One oxygen atom captured by a single vacancy in hexagonal Hf (P6_3/mmc, No. 194) (O coordinated by 5 Hf, vacancy formation energy included, O from H2O releasing H2) was studied in RPBE on rescaled r²SCAN geometries (remark: not checked against measurements; a site further from the vacancy may bind it more), where its solution energy (without zero-point energy) equals -0.51 eV and its solution energy (with zero-point energy from r2SCAN) equals -0.72 eV. The reaction W(CO)6 → W(CO)5* + CO on a-Al2O3 (7.2 OH/nm²) (1.11 nm² supercell, gas pressure 10 Pa) was studied in transition-state theory on rev-vdW-DF2//r²SCAN+rVV10 (remark: this method missed its lab check on sticking probabilities; includes a surface proton's move; one patch of a glass that a learned potential made; other bonds change too; the slab has a lower form), where its log10 of the net rate per site in s⁻¹, ignoring competing reactions (150 °C) equals -9.6, its log10 of the net rate per site in s⁻¹, ignoring competing reactions (250 °C) equals -7.9, its log10 of the net rate per site in s⁻¹, ignoring competing reactions (350 °C) equals -6.7 and its log10 of the net rate per site in s⁻¹, ignoring competing reactions (450 °C) equals -5.8. Within HSE06, interstitial O in amorphous In-Ga-Zn oxide (In:Ga:Zn = 1:2:1) (at a site where it rests at charge 0 as a peroxide ion, with O bonded to Zn at 2.08 Å, Ga at 2.17 Å, In at 2.22 Å, and O bonded to Ga at 2.12 Å, In at 2.18 Å) (remark: a learned potential made the glass; not checked against measurements, and a related check on crystals missed; one site in one model) is found to have a transition level above valence band (0/-2) of 1.30 eV. An Al atom (in C4H10AlO; bonded to O and C, and to 2 Ru of the surface) of reacted AlMe2(OiPr) (split into C4H10AlO (on Al and Ru) and CH3 (on Ru)) on bare RuAl(110) (coverage 1.00 per nm²) was studied in RPBE ΔSCF on r²SCAN+rVV10 geometries (remark: not checked against measurements; other products may be lower), where its core-level Al 2p3/2 binding-energy shift (relative to Al bonded to O and 2 C in gaseous AlMe2(OiPr), after adding the adsorbate-free surface's work function) equals -2.30 eV. Within HSE06 on r²SCAN geometries, an O atom (bonded to 2 In and 1 Ga; to 2 In and 2 Ga without the defect; 3.17 Å from the defect) at an O vacancy (charge +2; the missing O was bonded to 1 In, 1 Ga and 1 Zn; nearest metals In at 2.1 Å, Zn at 2.2 Å, Ga at 2.4 Å, Zn at 2.9 Å and Zn at 3.0 Å) in amorphous InGaZnO4 (remark: such values missed their lab check; a learned potential made the glass) is found to have a quadrupole coupling C_Q of ¹⁷O of -3.02 MHz. Within LDA, Hf0.5Zr0.5O2 (Pca2₁) doped with Ti at 6.25% of the cation sublattice (single-domain (001) epitaxial film at +2% in-plane biaxial strain, single Hf15Zr15Ti2O64 SQS, 1 ∥ long axis, 3 ∥ polarization defined relative to the fluorite phase) (remark: not checked against measurements) is found to have an elastic constant C44 of 82 GPa, an elastic constant C55 of 67 GPa and an elastic constant C66 of 109 GPa. a two-atom system of uncharged Cl and Ta in free space (lowest state found, E(AB) − E(A) − E(B)) was studied in scalar-relativistic CCSD(T) (remark: not checked against measurements; lacks spin-orbit coupling, which matters here), where its interaction energy (1.6 Å apart) equals 5.631 eV. Within r²SCAN+rVV10, the removal of one surface atom as SiH4(g) on H-adsorbed NiSi(010) (14.2 atoms/nm² on the bare surface, Pnma setting with b shortest) (surface unit cell of 1.13 nm²) (remark: not checked against measurements; a rebuilt layer, which a real surface needn't reach; an upper bound; the starting surface has a lower form) is found to have a removal energy (at the easiest site found, with any ligands taken from the surface) of 3.02 eV. an N dangling bond (backed by three Al) with added H near the interface of Al2O3 on Al0.25Ga0.75N(0001) (Al2O3/Al0.25Ga0.75N interface 2, nitrogen-polar (000-1) orientation of the Al0.25Ga0.75N, 1.3 Å into the Al0.25Ga0.75N) was studied in HISS (remark: one site in one model; a lower structure may be missing; not checked against measurements), where its binding energy (positive if bound) relative to a free H atom (charge 0 before and after) equals 4.84 eV, its binding energy (positive if bound) relative to a free H atom (Fermi level at the VBM of Al0.25Ga0.75N) equals 3.65 eV, its binding energy (positive if bound) relative to a free H atom (Fermi level at mid-gap of Al0.25Ga0.75N) equals 4.51 eV and its binding energy (positive if bound) relative to a free H atom (Fermi level at the CBM of Al0.25Ga0.75N) equals 2.21 eV. The reaction O-H* + O-SiH2(NEt2)* → (O)2SiH2* + HNEt2 (later ligand exchange; following O-H* + SiH2(NEt2)2 → O-SiH2(NEt2)* + HNEt2; the grafted Si is bonded to one O of the surface) on amorphous SiO2 with 4.1 OH per nm² (1.45 nm² cell) was studied in r²SCAN+rVV10 (remark: this method missed its lab check on barriers; may be largely strain; one patch of a glass that a learned potential made), where its activation barrier equals 0.50 eV, its reverse barrier (from the adsorbed products) equals 0.89 eV and its overall barrier (largest rise from any state to a later one, desorption included) equals 0.56 eV. Within r²SCAN-D4//rev-vdW-DF2, gaseous In2(OtBu)6 in the saturated vapor over solid In2(OtBu)6 (molecular crystal, space group P-1, 1 formula unit per primitive cell, an ordered model of a disordered crystal) (remark: the same calculation in rev-vdW-DF2 missed its lab check on differences between like compounds; melting and decomposition are ignored; this method overstates metal-organics' vapor pressures, on average over tenfold; a very soft mode may overstate the entropy and pressure) is found to have a mole fraction (at the temperature where the vapor pressure is 1 Torr) of 1. Within PBE0-D3(BJ), the gas-phase reaction SiF3(OPh) → SiF3 + OPh (remark: not checked against measurements) is found to have a bond dissociation enthalpy at 298 K of 422.5 kJ/mol and a reaction entropy at 298 K and 1 bar of 178 J/(mol K).